Computed values

HSE predicts that Y$_{2}$Cr$_{4}$Ga$_{3}$N$_{3}$ [C2/c] has a theoretical band gap of 0.8 eV.